DFT results

At the PBEsol ΔSCF on r²SCAN+rVV10 geometries level, a surface Mo atom (bonded to O and 10 Mo, and to F of the adsorbate; 1.1 Å below the adsorbate-free surface's top heavy atom; one of 4 alike) beside reacted SF6 (split into F3S (on O) and 3 × F (on Mo)) on Mo(110), with half a layer of O in threefold hollows (2×1) (coverage 0.89 per nm²) (remark: its lab check passed, but had no case like this; other products may be lower) shows a Mo 3d5/2 binding energy (referenced to the Fermi level, calibrated to one measured line) of 228.28 eV and a Mo 3d5/2 CLS relative to the substrate component of 0.38 eV.